First-principles data

Crystal	Symmetry	Case	Method	Result
Sc2GaAlN4	P3m1	-0.8% biaxial strain in the (0001) plane	CHGNet 0.3.0 (machine-learned potential)	strain-induced change in total energy 0.993 meV/atom; direction-averaged in-plane stress σ_ip (positive for tension) -1.629 GPa
Au2WS4	P-42m	+1.5% axial strain in the [110] direction	PBE+D3(BJ)	cell volume per atom 24 Å^3/atom